Computed values

TaNbW2Se6S2 [Pm, No. 6]
functional: PET-OMat-S (machine-learned potential)
remark: doubtful: it includes the strain energy of another functional's geometry
enthalpy of mixing ΔH_mix from the Pmm2 end members TaNbW2Se8 and TaNbW2S8: -2.137 meV per atom